DFT results

Compound; Space group; Case; Method; Remark; Surface formation energy [J/m2]
Sr3Mg16; P63/mmc; (11-21) surface; r2SCAN meta-GGA; -; 0.75
Sn₄SI₆; C2/m; (2 0 -1)-oriented surface; r2SCAN+rVV10; -; 0.22
Hg₈Bi; I4/mmm; (1 0 1)-oriented surface; r2SCAN meta-GGA; perhaps lowered by a distortion; 0.13
Bi₂TeSe₆; C2/m; (4 0 -1)-oriented surface; r2SCAN+D4; -; 0.14